Simulation summary

A15 niobium-tin in Pm-3n, yttrium atom occupying a niobium lattice site, 1 of 24 replaced
functional: GGA-PBEsol
density of states within about 0.4 eV of the Fermi level: 1.129 states/eV per atom

Mg2YPd5 in I4/mmm, tin atom occupying a magnesium lattice site, 1 of 8 replaced
functional: r2SCAN+rVV10
density of states within about 0.4 eV of the Fermi level: 0.315 states/eV per atom

Ra2ScPtO6 in Fm-3m, nickel atom occupying a platinum lattice site, 1 of 4 replaced
functional: r²SCAN
remark: doubtful: the cells may be in different spin or electronic states, so their differences needn't come from the stated change
density of states within about 0.4 eV of the Fermi level: 0.457 states/eV per atom

MAX-phase V2GaC, magnesium atom occupying a vanadium lattice site, 1 of 16 replaced
functional: HSE06
density of states within about 0.4 eV of the Fermi level: 0.398 states/eV per atom